First-principles data

Within HSE06+D3, CsMg2BiTe (Pnma) is found to have a volume per atom of 33.3 Å³/atom. CdAs₂O₆ (cadmium metaarsenate) (P321) was studied in r²SCAN+rVV10, where its total magnetic moment per atom equals 0.00 μB/atom. Within r2SCAN, BeCuCoSi (F4̄3m) is found to have a volume per atom of 10.1 Å³/atom. Within r2SCAN, a (001) slab of Ta₂Sn₃Zn₂O₁₃ (P1̄) is found to have a surface energy γ of 1.08 J m⁻². NaMgZnBeScSe5 (P1) was studied in HSE06, where its theoretical minimum direct energy gap equals 2.36 eV. Within r2SCAN, RbTi2O4 (P-1) is found to have a max. atomic moment of 0.45 Bohr magnetons, a μ_0M_s of 0.00 T and a FM stabilisation energy against the most favourable competing order of -5 meV per magnetic atom. A (010) slab of LiSbO₂ (C2/c) was studied in band alignment in G0W0 (on r²SCAN's bands), where its ionisation potential of the most stable crystal face from one-shot GW equals 6.33 eV and its depth of the G0W0 quasiparticle conduction band edge below the vacuum level equals 2.75 eV. Within r2SCAN, NiPt2Cu (R-3m) is found to have a ΔEf of -0.13 eV atom⁻¹. Within LDA, MoGeSi (Pnma) is found to have an elastic shear modulus of 172 GPa and a modulus of elasticity in tension of 405 GPa. Within r2SCAN, Ta (elemental tantalum) (Pmma) is found to have a total magnetic moment per atom of 0.00 μB/atom. Within r2SCAN, ordered Zn₂Te₂.₅S₀.₅ (Pmmn) (no spin) is found to have a ΔEf of -0.29 eV atom⁻¹. Within r2SCAN, a (102) slab of AuFe (P4/nmm) is found to have an E_vac − EF of 4.73 eV. Within r2SCAN, W₁₆Nb₄Ta₁₄CsS₄ (P4/mmm) is found to have a theoretical band gap of 0.00 eV. A (101) slab of AlCd₂RbTe₄ (I4̄2m) was studied in r²SCAN+rVV10 (remark: perhaps lowered by a distortion), where its surface energy γ equals 0.29 J m⁻². CuK₄Cl₅ (C2/m) was studied in r2SCAN, where its energy gain upon hole self-trapping equals 1.39 eV and its hole polaron level above the VBM equals 2.24 eV. In experiments on La2O3 (P-3m1), the density is 6.51 g/cm³ (approximate) and the cohesive energy is 7.04 eV per atom. La₂O₃ (lanthanum(III) oxide) (P4̄m2) was studied in r2SCAN, where its volumetric mass density equals 5.79 g/cm^3, its energy relative to competing phases equals 159 meV atom⁻¹ and its atomisation energy per atom equals 6.80 eV atom⁻¹. PbTi₃C₂ (P6₃/mmc) was studied in r2SCAN, where its total magnetic moment per atom equals 0.00 μB/atom. Be₄PoSe₃ (I4̄2m) was studied in r²SCAN+rVV10, where its elastic shear modulus equals 50 GPa and its modulus of elasticity in tension equals 122 GPa. GaPtSe (P2₁3) was studied in r²SCAN+rVV10, where its bulk elastic modulus equals 126 GPa. Zn3Ga2GeSe4S4 (P-4) was studied in r²SCAN+rVV10, where its bulk elastic modulus equals 52 GPa. Ag₄Ba₄Cs (Pmmn) was studied in r²SCAN+rVV10, where its bulk elastic modulus equals 11 GPa. Within r2SCAN, a (001) slab of AlSi₂As (I4̄2d) is found to have a surface energy γ of 0.79 J m⁻². A (010) slab of ZrS (zirconium monosulfide) (C2/m) was studied in r2SCAN, where its surface energy γ equals 0.76 J m⁻². BiO(IO₃) (bismuthyl iodate) (Pca2₁) was studied in r²SCAN+D4, where its ΔEf equals -0.84 eV atom⁻¹.